DFT results

r2SCAN predicts that Ti substituting for Fe in FeSn2 in I4/mcm (1 in 8) (remark: not the ground state) has a substitution energy of -0.9 eV.
r2SCAN+SOC gives substitutional copper on the platinum site (next to 2 Ga, 8 Pt and 2 Y) in YPt₆Ga in P4/mmm (1/24 substitution) (remark: doubtful: it includes the strain energy of another functional's geometry) a substitution energy of 0.3 eV.
PBEsol gives S substituting for Te in ZrTe in P-6m2 (1 in 18) a substitution energy of -0.9 eV.
PBEsol gives substitutional platinum on the copper site (site 3 of 5) in LaCu₁₀In in Pmmm (1/20 substitution) a substitution energy of -0.9 eV.
r2SCAN gives Si substituting for Ga (site 2 of 2) in Sc3In3Ga2N8 in P2/m (1 in 4) (remark: doubtful) a substitution energy of 0.5 eV.
r2SCAN+rVV10 gives substitutional tin on the silicon site in Ag₂SiS₃ in Cmc2₁ (1/6 substitution) a substitution energy of 1.0 eV.
HSE06 gives In substituting for Si in CdSiAs2 in P-4m2 (1 in 8) a substitution energy of -0.4 eV.
rSCAN gives Ir substituting for Ge in alpha-quartz GeO2 in P3121 (1 in 9) (remark: doubtful: it includes the strain energy of another functional's geometry) a substitution energy of 6.1 eV.
vdW-DF-cx predicts that substitutional hafnium on the lanthanum site in La₂ZnTiO₆ in P2₁/c (1/8 substitution) (remark: doubtful: it includes the strain energy of another functional's geometry) has a substitution energy of 2.4 eV.
LDA predicts that substitutional iron on the silicon site in monoclinic Cu₂SiS₃ (1/6 substitution) (remark: doubtful: it includes the strain energy of another functional's geometry) has a substitution energy of 1.3 eV.
r2SCAN predicts that Ni substituting for Zn in Nb2ZnAl3 in P63/mmc (1 in 6) has a substitution energy of -1.5 eV.
BEEF-vdW predicts that substitutional antimony on the tellurium site (site 3 of 8) in CdHg₇Te₈ in Cm (1/24 substitution) (remark: doubtful: it includes the strain energy of another functional's geometry) has a substitution energy of 0.9 eV.
HSE06 gives substitutional tin on the silicon site in Mg₂SiO₄ in P3̄m1 (1/6 substitution) (remark: doubtful: it includes the strain energy of another functional's geometry) a substitution energy of 5.3 eV.
r2SCAN+SOC predicts that substitutional indium on the silver site (site 3 of 3) in Ag₃Cu₃Al in R3m (1/12 substitution) (remark: doubtful: it includes the strain energy of another functional's geometry) has a substitution energy of -0.2 eV.
r2SCAN predicts that substitutional silicon on the indium site in Ti₃InN in C2/m (1/6 substitution) has a substitution energy of -0.7 eV.
r2SCAN predicts that substitutional carbon on the phosphorus site (site 2 of 3) in In₆P₅As in P4̄m2 (1/10 substitution) has a substitution energy of 3.5 eV.